DFT results

1. Ti$_7$C$_2$N$_5$ (space group C2/m, #12), at p = 12 GPa: DFT-r2SCAN density of states within about 0.4 eV of the Fermi level 0.349 states/eV per atom